Simulation summary

Calculations on ordered Zr$_2$In$_{0.5}$Al$_{0.5}$ (P$\bar{6}$m2) with PET-OMat-S (machine-learned potential) yield a lowest optical phonon at the zone centre (negative if imaginary) of 74.91 cm⁻¹.
Calculations on MoCaN$_2$ (P6$_3$/mmc) with DFT-r2SCAN yield a lowest optical phonon at the zone centre (negative if imaginary) of 117.8 cm⁻¹, a mean lattice thermal conductivity at 300 K of 50.27 W/(m K), a lattice thermal conductivity across the c axis at 300 K of 59.92 W/(m K), a lattice thermal conductivity along the c axis at 300 K of 30.99 W/(m K) and a mean lattice thermal conductivity at 300 K with a single isotope of each element of 60.19 W/(m K).
Calculations on rhombohedral antimony (under biaxial strain of +0.5% in the (11$\bar{2}$0) plane) with SevenNet-l3i5 (machine-learned potential) yield a lowest optical phonon at the zone centre (negative if imaginary) of 94.72 cm⁻¹.
With DFT-PBEsol, we obtain for MoNa$_3$O$_3$F$_3$ (R3) (under biaxial strain of -3% in the (0001) plane) a lowest optical phonon at the zone centre (negative if imaginary) of 131.1 cm⁻¹, a mean electronic relative permittivity of 2.579, a long-wavelength refractive index (mean over directions) of 1.606 and a birefringence (extraordinary less ordinary index) of -0.095.
Calculations on cesium cyanide (Pmmn) with optB88-vdW yield a lowest optical phonon at the zone centre (negative if imaginary) of 32.26 cm⁻¹.
Calculations on In2Se (P-3m1) with DFT (LDA) yield a lowest optical phonon at the zone centre (negative if imaginary) of 94.56 cm⁻¹.
Calculations on YSeI (Pmmn) (-1% biaxial strain in the (001) plane) with HSE06+D3 yield a lowest optical phonon at the zone centre (negative if imaginary) of 41.05 cm⁻¹.
Calculations on Zn$_2$Pb$_3$Se$_5$ (R3m) (under biaxial strain of +1% in the (0001) plane) with r²SCAN+rVV10 yield a lowest optical phonon at the zone centre (negative if imaginary) of 20.59 cm⁻¹.
Calculations on In5P2As3 (Cm) (at 6 GPa) with DFT-HSE06 yield a lowest optical phonon at the zone centre (negative if imaginary) of 46.54 cm⁻¹.
With DFT-HSE06, we obtain for CuCa (Cmcm) (keeping the CaAu lattice) a lowest optical phonon at the zone centre (negative if imaginary) of 103.5 cm⁻¹.
Calculations on VLuBa$_2$O$_6$ (Fm$\bar{3}$m) with DFT-r2SCAN (remark: doubtful: two programs disagree under PBEsol) yield a lowest optical phonon at the zone centre (negative if imaginary) of 113.0 cm⁻¹.
With PET-MAD-S 1.6 (machine-learned potential), we obtain for FrPdS2 (Cmcm) (remark: doubtful: it relaxed to a cell whose proportions differ from the given one's by over 8%) a lowest optical phonon at the zone centre (negative if imaginary) of -27.82 cm⁻¹.
With PET-OMat-S (machine-learned potential), we obtain for Ru3Zn (P-6m2) a lowest optical phonon at the zone centre (negative if imaginary) of 87.52 cm⁻¹.
Calculations on SrIrZn2 (R3m) (-1.5% biaxial strain in the (0001) plane) with DFT-r2SCAN yield a lowest optical phonon at the zone centre (negative if imaginary) of 69.00 cm⁻¹.
With MACE-MPA-0+D3(BJ) (machine-learned potential), we obtain for B$_2$PSb (R3m) a lowest optical phonon at the zone centre (negative if imaginary) of 73.82 cm⁻¹.
With DFT-PBEsol, we obtain for Sc$_4$Sb$_3$Se (Cmmm) a lowest optical phonon at the zone centre (negative if imaginary) of 71.65 cm⁻¹.
Calculations on ordered Mg$_{0.8}$Zn$_{0.2}$O (R$\bar{3}$m) with DFT-PBEsol yield a lowest optical phonon at the zone centre (negative if imaginary) of 112.8 cm⁻¹, a mean electronic relative permittivity of 3.490, a mean lattice thermal conductivity at 300 K of 13.32 W/(m K), a lattice thermal conductivity across the c axis at 300 K of 16.28 W/(m K), a lattice thermal conductivity along the c axis at 300 K of 7.414 W/(m K) and a mean lattice thermal conductivity at 300 K with a single isotope of each element of 13.99 W/(m K).
With DFT-r2SCAN, we obtain for tetragonal copper(I) sulfide a lowest optical phonon at the zone centre (negative if imaginary) of 51.35 cm⁻¹, a mean lattice thermal conductivity at 300 K of 1.096 W/(m K), a lattice thermal conductivity across the c axis at 300 K of 1.207 W/(m K), a lattice thermal conductivity along the c axis at 300 K of 0.875 W/(m K) and a mean lattice thermal conductivity at 300 K with a single isotope of each element of 1.097 W/(m K). When Cu2S (phase not stated) is measured, the thermal conductivity is 0.00418 W/(cm K) (293.2 K, electrical conductivity 370 S/cm) and the thermal conductivity is 0.00418 W/(cm K), or 0.418 W/(m K) (293.2 K).
Calculations on ordered BaSe$_{0.25}$Te$_{0.75}$ (Cmmm) ((001) biaxial strain, ε$_∥$ = +1.6%, ε$_⊥$ = 0) with DFT-PBEsol yield a lowest optical phonon at the zone centre (negative if imaginary) of 43.25 cm⁻¹, a mean electronic relative permittivity of 5.973 and a long-wavelength refractive index (mean over directions) of 2.444.
Calculations on ordered ZrIn$_{0.5}$Al$_{0.5}$ (P4/mmm) (under biaxial strain of -0.5% in the (100) plane) with DFT-PBEsol yield a lowest optical phonon at the zone centre (negative if imaginary) of 104.2 cm⁻¹.
Calculations on L12 Pt$_3$Hf (Pm$\bar{3}$m) (under biaxial strain of -0.75% in the (001) plane) with DFT-HSE06 yield a lowest optical phonon at the zone centre (negative if imaginary) of 113.4 cm⁻¹.
With MACE-MPA-0 (machine-learned potential), we obtain for Zr2PdNiCu2In2 (P-4m2) a lowest optical phonon at the zone centre (negative if imaginary) of 26.83 cm⁻¹.
Calculations on AlPbO3 (P-31m) with DFT-PBEsol yield a lowest optical phonon at the zone centre (negative if imaginary) of 73.62 cm⁻¹.
With DFT-r2SCAN, we obtain for OsNaCsO$_4$ (I$\bar{4}$) ((100) biaxial strain, ε$_∥$ = -1.5%, ε$_⊥$ = 0) a lowest optical phonon at the zone centre (negative if imaginary) of 73.64 cm⁻¹, a mean electronic relative permittivity of 2.499 and a long-wavelength refractive index (mean over directions) of 1.581.